First-principles data

Crystal & Case & Theory & Remark & Adsorption energy (negative if bound) [eV] \\
\hline
Si2H6 adsorbed on Ir(111) precovered with 1.9 acac per nm² & 1.61 nm² cell, acac: acetylacetonate & optB88-vdW//rev-vdW-DF2 & the same calculation in rev-vdW-DF2 missed its lab check on clean surfaces; an adsorbed state may be short-lived; only a state on top of the layer, and a chemisorbed one may have been missed; it may split as it lands & -0.36 \\